DFT results

According to r²SCAN, an In atom (bonded to 4 O; to 5 O without the defect; 2.74 Å from the defect) at an O vacancy (charge +2; the missing O was bonded to 2 In, 1 Ga and 1 Zn; nearest metals Zn at 2.3 Å, In at 2.5 Å, In at 2.7 Å, Ga at 2.9 Å and In at 3.1 Å) in amorphous multicomponent oxide with In, Ga and Zn cations in a mole ratio of 3:1:1 (remark: such values missed their lab check, which had only other elements; a learned potential made the glass) has a ¹¹⁵In nuclear quadrupole coupling constant (C_Q) of -319 MHz and a quadrupole asymmetry parameter η of 0.40.

According to r²SCAN, an In atom (bonded to 6 O; 3.67 Å from the defect) at an O vacancy holding one H (charge +1; as H on metal; the missing O was bonded to 1 In and 3 Zn; nearest metals Zn at 1.7 Å, In at 1.9 Å, Zn at 2.2 Å, Zn at 2.7 Å and In at 3.3 Å) in a-InZnO (In:Zn = 1:2) (remark: such values missed their lab check, which had only other elements; a learned potential made the glass; the sign means little, as η is near 1) has a ¹¹⁵In nuclear quadrupole coupling constant (C_Q) of -105 MHz and a quadrupole asymmetry parameter η of 0.99.

According to r²SCAN with semicore states, an In atom (bonded to 6 O at 2.13 to 2.30 Å) in a-InGaO (In:Ga = 2:1) (pristine structure from quench run 5) (remark: such values missed their lab check, which had only other elements; a learned potential made the glass) has a ¹¹⁵In nuclear quadrupole coupling constant (C_Q) of 209 MHz.

At the HSE06 on r²SCAN geometries level, an In atom (bonded to 6 O; 3.52 Å from the defect) at interstitial H (charge -1; as H on metal; nearest metals Zn at 1.6 Å, In at 1.9 Å, Zn at 2.7 Å, Zn at 3.0 Å and Zn at 3.1 Å) in a-InZnO (In:Zn = 1:3) (remark: such values missed their lab check, which had only other elements; a learned potential made the glass; usually not the lowest form at this charge; the sign means little, as η is near 1) shows a ¹¹⁵In nuclear quadrupole coupling constant (C_Q) of -358 MHz.